Simulation summary

Calculations on substitutional Ga on an Si site near the amorphous SiO$_2$/amorphous InGaZnO$_4$ interface (at a depth of 5.7 Å in amorphous SiO$_2$ from interface 2, 4-fold coordinated by O) with r2SCAN (remark: one site in one model; a metastable level in HSE06; involves a charge at which the stack's own anions bond to each other; the same calculation in HSE06 missed its lab check) yield a +1/0 CTL referenced to the VBM of amorphous InGaZnO$_4$ of 0.32 eV.